Computed values

| Formula | Space group | System | Theory | Result |
|---|---|---|---|---|
| monoclinic Cu4Ge2Se3S3 | Pm | - | SCAN | density of states within about 0.4 eV of the Fermi energy 0.597 states/eV per atom |
| Ba2LuBiO6 | P4/mmm | P4/mmm order with 33% unlike pairs | GGA-PBEsol | density of states within about 0.4 eV of the Fermi energy 0.180 states/eV per atom; configurational energy (Fm-3m ordering taken as zero) 71.34 meV per atom |
| orthorhombic BaCdCu4O6 (barium cadmium copper oxide) | Pmm2 | - | GGA-PBEsol | density of states within about 0.4 eV of the Fermi energy 0.299 states/eV per atom |
| hexagonal Ti5As3 (titanium arsenide) | P6_3/mcm | - | r²SCAN | density of states within about 0.4 eV of the Fermi energy 0.848 states/eV per atom |